Computed values

Compound & Symmetry & Functional & Electronic DOS in a window of about ±0.4 eV centered on the Fermi energy [states/eV per atom] \\
\hline
TaCuGa2 & P4/mmm & DFT (LDA) & 0.235 \\